Calculated properties

A free-standing 2D crystal of Br2 C1 Y2 (#166) (3L) was studied in r2SCAN+D3(BJ)-ATM, where its cleavage energy Ecl equals 0.2 J m-2.